First-principles data

Compound  Symmetry  Case  Theory  Remark  Workfunction [eV]
RuAs3  P-1  (001) surface, 3.9 Å film  HLE16  doubtful  5.76
PtAu₄Ag (010) surface  No. 36  22.1 Å slab  HSE06 hybrid DFT  doubtful: the cells may differ in a second way, such as a distortion that only some of them made, so their differences needn't come from the stated change  4.87
Co₂ZnAl₃ (101) surface  No. 123  5.5 Å slab  PBEsol+SOC  -  4.19
Ta₃Nb₄Rh  -  thin film exposing the (110) face, thickness ≈ 9 Å  r2SCAN meta-GGA  -  4.61
Ta₂Mo₃ (001) surface  No. 123  8.0 Å slab  DFT (PBEsol)  -  3.98
ScIn₂GaN₄ (010) surface  No. 12  4.8 Å slab  DFT (PBEsol)  doubtful  4.35
CoNi₂Cu (110) surface  No. 123  7.0 Å slab  HSE06 hybrid DFT  doubtful: the run may have ended in a false, metastable or unconverged electronic or spin state  4.23
RuRh2NiAl4  P4mm  (110) surface, 10.5 Å film  DFT (PBEsol)  -  4.88
ZrSbSe (100) surface  No. 71  9.4 Å slab  DFT (PBEsol)  -  4.08
HfTiSSe₃  No. 6  2D form, layer count 3  DFT-LDA  -  5.67
MgYRh (10-10) surface  No. 189  6.3 Å slab  r²SCAN+SOC  -  3.21
Ti4SiBi2  -  (101) film, about 9 Å thick (on the ordered crystal's own axes)  GAM  -  3.61
Pt₅Al (10-10) surface  No. 189  12.4 Å slab  r2SCAN meta-GGA  -  5.28
Ti₃Co₂Au₃ (10-10) surface  No. 189  17.6 Å slab  DFT-LDA  -  4.33
Y₈Ti (100) surface  No. 139  10.4 Å slab  r²SCAN+D3(BJ)-ATM+SOC  -  3.04
ScFe₆Ge₆ (10-11) surface  No. 191  3.8 Å slab  DFT (PBEsol)  not the ground state  4.53
V₂RhPt₃ (110) surface  No. 25  4.4 Å slab  r2SCAN meta-GGA  -  5.04
Mn₂ZrGe₂ (100) surface  No. 139  3.8 Å slab  HSE06 hybrid DFT  -  4.45
SrIr₂CuGa₄ (11-20) surface  No. 166  10.6 Å slab  r²SCAN+SOC  -  4.10
CaMnNiP₂ (100) surface  No. 119  5.7 Å slab  r2SCAN meta-GGA  doubtful  4.03
NbWMo₃ (100) surface  No. 107  7.9 Å slab  DFT (PBEsol)  -  4.07
triiron silicide (Fe₃Si)  No. 194  (0001) face, 6.1 Å slab  DFT (PBEsol)  -  5.05
Au₂Ag₁₂In₅  -  thin film exposing the (100) face, ≈13-Å-thick layer with the outermost In substituted by Pd, indices in the ordered crystal's lattice basis  r2SCAN meta-GGA  -  4.40
NiCuAl₂ (110) surface  No. 225  10.3 Å slab  DFT-LDA  -  4.84
silver iron oxide (AgFeO₂)  No. 15  (001) face, 7.4 Å slab  DFT (PBEsol)  -  4.40
antimony monophosphide (SbP)  No. 2  2D form, 1-layer slab  r2SCAN meta-GGA  doubtful  4.55
In₂Te (001) surface  No. 12  12.4 Å slab  HSE06 hybrid DFT  doubtful  4.31
LaBi₂Sb₂ (110) surface  No. 63  8.8 Å slab  DFT (PBEsol)  -  3.68
TeAsCl  -  S substituting for Cl in a sheet, 1 in 12  DFT (PBEsol)  doubtful  5.27
Y₆SbTe₃S₂ (010) surface  No. 12  18.5 Å slab  DFT (PBEsol)  -  2.93
V2MoO6  P42/mnm  (100) surface, 9.3 Å film  r2SCAN meta-GGA  doubtful  5.79
Y3Ru2Ni  P4/mmm  (110) surface, 9.5 Å film  r²SCAN+rVV10  -  3.66